otherwise H-terminated Ge(001)-(2×1), reaction Si2Cl6(g) → SiCl3* + SiCl3* (dissociative adsorption) at the two atoms of one dimer (bare Ge and bare Ge), 2.56 nm² surface cell; HSE06-D3(BJ)//r2SCAN+rVV10 with a ωB97M-V cluster correction (remark: not checked against measurements); E_ads before reaction (negative = bound): -0.76 eV
clean GaN(000-1) surface with gallium adatoms in a (2×2) arrangement, reaction B(C2H5)3(g) → B(C2H5)2* + C2H5* (dissociative adsorption; B(C2H5)2 goes to the N rest atom and C2H5 to the Ga adatom) at an adatom and the nearest rest atom (bare Ga and bare N), 1.05 nm² surface cell; rev-vdW-DF2//r2SCAN+rVV10 (remark: not checked against measurements); E_ads before reaction (negative = bound): -0.93 eV; reaction energy from separated reactants to product: -2.83 eV
α-cristobalite SiO2(101) with 4.9 Q3 silanols (single Si-OH) per nm², reaction O-Ni(C5H5)* + H2S → O-Ni(SH)* + CpH (co-reactant's ligand exchange; following O-H* + NiCp2 → O-Ni(C5H5)* + CpH; the grafted Ni is bonded to one O of the surface), 1.63 nm² surface cell; r2SCAN+rVV10 (remark: not checked against measurements); E_ads before reaction (negative = bound): -0.58 eV; energy of reaction between isolated reactants and isolated products: 0.55 eV; E_rxn at the most stable site found (separated products vs. separated reactants): 0.39 eV; energy of reaction from isolated reactants to adsorbed products, before any product desorbs: -0.72 eV; desorption energy of the gas-phase product: 1.26 eV
bare TiN(100), etch step O2(g) → 2 O (each on 1 Ti) (O2 breaking its O-O bond), 1.16 nm² cell; r2SCAN+rVV10 (remark: not checked against measurements); E_ads before reaction (negative = bound): -3.21 eV; reaction energy relative to the separated reactants: -6.16 eV
β-phase ZrF4(-111), ligand transfer F* + CCl4 → Cl* + CFCl3, which hands Cl to a top Zr atom (originally bonded to 6 F), 1.80 nm² surface cell; RPBE//r2SCAN+rVV10 (remark: not checked against measurements); E_ads before reaction (negative = bound): 0.46 eV; E_rxn, isolated reactants to isolated products: 0.13 eV; energy of reaction from the isolated reactants to the adsorbed products, without desorption: 0.44 eV; desorption energy of the volatile product: -0.31 eV
hydroxylated m-HfO2(-111) (2.3 terminal OH nm⁻², 2.3 bridging OH nm⁻²), reaction O-H* + SnBr4 → O-SnBr3* + HBr (first ligand exchange), 1.31 nm² supercell; rev-vdW-DF2//r2SCAN+rVV10 (remark: not checked against measurements); adsorption energy E_ads of the reactant (negative = exothermic): -1.42 eV; E(separated products) − E(separated reactants): -0.21 eV; ΔE from infinitely separated reactants to infinitely separated products for the best of the sites tested: -0.38 eV; E(adsorbed products before desorption) − E(separated reactants): -0.77 eV; E_des of the gas-phase product: 0.56 eV
3C-SiC(001) (2×1), H-covered apart from the site, reaction H(g) + Cl* → HCl(g) (abstraction by a radical) at a surface Si atom, next to an H-covered Si atom, in-plane cell area 1.52 nm²; ωB97M-V//r2SCAN+rVV10 (remark: not checked against measurements); E_ads before reaction (negative = bound): 0.02 eV; energy of reaction between isolated reactants and isolated products: 0.07 eV; energy of reaction from isolated reactants to adsorbed products, before any product desorbs: -0.05 eV; desorption energy of the gas-phase product: 0.12 eV
Si(111), with one H on each top Si atom, etch step (*Si)SiI3 + HI(g) → *SiH + SiI4(g) (HI breaking the last Si-Si back bond; once the site has reacted with 2 HI), 1.15 nm² cell; HSE06-D3(BJ)//r2SCAN+rVV10 with a ωB97M-V cluster correction (remark: not checked against measurements); adsorption energy E_ads before reaction (negative = exothermic): -0.30 eV
hexagonal wurtzite ZnO(0001) surface hydroxylated with 5.6 bridge-bonded OH per nm², reaction O-H* + In(NMe2)3 → O-In(NMe2)2* + HNMe2 (first ligand exchange), 1.08 nm² surface cell; RPBE//r2SCAN+rVV10 (remark: not checked against measurements; a more strongly bound state lies off this path; the polar slab has an unscreened field); E_ads before reaction (negative = bound): -0.39 eV
hydroxylated bixbyite In2O3(111) with 3.4×10¹⁴ cm⁻² bridging OH groups, reaction OH* + HCOOH → O2CH* + H2O (surface group's replacement), 1.78 nm² surface cell; r2SCAN+rVV10 (remark: not checked against measurements; a more strongly bound state lies off this path); E_ads before reaction (negative = bound): -0.95 eV
clean Ge(001)-2×1, reaction GeH4(g) → GeH3* + H* (dissociative adsorption; GeH3 goes to the B atom and H to the Ge atom) at the two atoms of one dimer (bare Ge and bare B), 2.56 nm² cell; RPBE//r2SCAN+rVV10 (remark: not checked against measurements); E_ads before reaction (negative = bound): 0.14 eV; reaction energy at the most stable site found, from separated reactants to product: -1.27 eV
hexagonal La2O3(0001) hydroxylated to 10.0 OH/nm², reaction O-H* + TiCl4 → O-TiCl3* + HCl (first ligand exchange), 1.20 nm² surface cell; r2SCAN+rVV10 (remark: not checked against measurements; other bonds change too); E_ads before reaction (negative = bound): -3.57 eV
diamond(001) (2×1), H-covered apart from the site, reaction H(g) + Cl* → HCl(g) (abstraction by a radical) at a surface C atom, next to an H-covered C atom, in-plane cell area 1.01 nm²; r2SCAN+rVV10 (remark: not checked against measurements); E_ads before reaction (negative = bound): -0.09 eV; energy of reaction between isolated reactants and isolated products: -0.69 eV; energy of reaction from isolated reactants to adsorbed products, before any product desorbs: -0.87 eV; desorption energy of the gas-phase product: 0.18 eV
hydroxylated rutile SnO2(110), with 4.7 terminal OH and 4.7 bridging OH per nm², reaction O-SnI3* + H2O → O-SnI2(OH)* + HI (co-reactant's ligand exchange; following O-H* + SnI4 → O-SnI3* + HI; the grafted Sn is bonded to one O and one OH of the surface), 1.29 nm² supercell; HSE06-D3(BJ)//r2SCAN+rVV10 (remark: not checked against measurements; sensitive to the slab's thickness); adsorption energy E_ads of the reactant (negative = exothermic): -0.68 eV; E(separated products) − E(separated reactants): 0.99 eV; ΔE from infinitely separated reactants to infinitely separated products for the best of the sites tested: 0.75 eV; E(adsorbed products before desorption) − E(separated reactants): 0.61 eV; E_des of the gas-phase product: 0.38 eV
β-Si3N4(0001) with 6.0 NH2 and 6.0 NH per nm², etch step (*N)2(*NH)SiH + HCl(g) → (*N)2(*NH)SiCl + H2(g) (HCl replacing H), 1.50 nm² cell; HSE06-D3(BJ)//r2SCAN+rVV10 (remark: not checked against measurements; a proton is already shared or passed in the adsorbed state); adsorption energy E_ads before reaction (negative = exothermic): -1.16 eV
Si0.5Ge0.5(100)-(2×1), with one Cl on each dimer atom, etch step H(g) → H (on the site's own Ge), with the surface's Ge-Si and Ge-Cl parted, and Si-Cl formed (the first reaction of H• near the Ge-Si back bond of (*Si)GeCl3; once the site has reacted with 2 Cl2), four-coordinate germanium site, initial bond distances 2.17, 2.17 and 2.17 Å to chlorine and 2.52 Å to silicon, 1.22 nm² cell; r2SCAN+rVV10 (remark: not checked against measurements; includes the strain of a crowded layer; one random arrangement of the alloy); E_ads before reaction (negative = bound): -0.06 eV
clean InN(000-1) surface with indium adatoms in a (2×2) arrangement, reaction AlCl3(g) → AlCl2* + Cl* (dissociative adsorption; AlCl2 goes to the N rest atom and Cl to the In adatom) at an adatom and the nearest rest atom (bare In and bare N), 1.30 nm² surface cell; RPBE//r2SCAN+rVV10 (remark: not checked against measurements); E_ads before reaction (negative = bound): -2.83 eV; reaction energy from separated reactants to product: -3.08 eV
α-MoO3 (010), clean surface, ligand transfer O* + POCl3 → O-POCl2* + Cl*, which hands Cl to a top Mo atom (originally bonded to 6 O), 1.29 nm² surface cell; RPBE//r2SCAN+rVV10 (remark: not checked against measurements; the slab may be too thin); E_ads before reaction (negative = bound): 0.35 eV; reaction energy relative to the separated reactants: 1.56 eV
6-coordinate surface site on α-AlF3(01-12), ligand transfer F* + HCOOH → HCOO* + HF, which hands HCOO to a top Al atom (originally bonded to 6 F), 1.92 nm² surface cell; ωB97M-V//r2SCAN+rVV10 (remark: not checked against measurements); E_ads before reaction (negative = bound): -2.10 eV; E_rxn, isolated reactants to isolated products: -1.13 eV